First-principles data

Within SevenNet-l3i5 (machine-learned potential), MnFeInGa (Pmmm) (biaxial ε∥ = -2%, (010) plane) (remark: doubtful: it relaxed to a cell whose proportions differ from the given one's by over 8%) is found to have a V/N of 14.9 Å3/atom.